Task: estimate the vdW-DF3-opt2 result for Zn3HgS4 (space group Amm2).
Answer: enthalpy of mixing ΔH_mix from the P42/mnm end members ZnS and HgS 22.47 meV/atom